α-Al2O3 [R-3c], Sb on Al's site, charge -2, atom: Al with 6 O at 1.88 to 2.21 Å, 2.7 Å from the defect
functional: r²SCAN ΔSCF
remark: such values missed their lab check, which had only other elements; less sure, as charge may have moved towards the hole
ΔE_B(Al 2p) relative to the perfect crystal: -0.96 eV
final-state contribution to the Al 2p core-level shift relative to the perfect crystal: -0.51 eV